Computed values

Within r²SCAN, Ge2SiAs3 (space group C2/m) (no spin) is found to have a volume of 27.6 Å³ per atom. MgAl2S4 (space group Cmcm) was studied in r²SCAN, Reuss's bound at 300 K, where its Reuss bulk modulus at 300 K by r2SCAN equals 28.9 GPa. Within HSE06, on the structure from r²SCAN, Sr2Ru2O7 (space group Cmc21) is found to have an electronic permittivity of 6.80. CaIrO3 (space group Pnma) (double counting: following, bands: r2scan, kelvin: 600) was studied in r²SCAN+DMFT at 600 K, paramagnetic, with an assumed rate for phonons (remark: with mostly assumed scattering), where its resistivity at 600 K by DMFT equals 173 μΩ cm. Y2HfS5 (space group Pnma) was studied in HSE, where its computed band gap equals 2.03 eV. Ba2ZnSe3 (space group Pnma) was studied in r²SCAN+rVV10, where its net magnetic moment equals 0.00 μB per atom. Within HSE06, on the structure from r²SCAN, of the electrons alone, at long wavelengths, LiSr2ScB4O10 (space group P21/c) is found to have a birefringence in HSE06 of 0.094 and a refractive index in HSE06 of 1.699. Within GGA-PBEsol, Ti2CuAl5 (space group Pmmm) is found to have a density of 4.13 g/cm³, an energy above competing phases of -18 meV/atom and a states at Fermi level of 0.32 per eV per atom.